MACE-MPA-0 (machine-learned potential) run on ordered GaAs0.8P0.2 (Imm2, no. 44) finished: formation energy = -0.37 eV/atom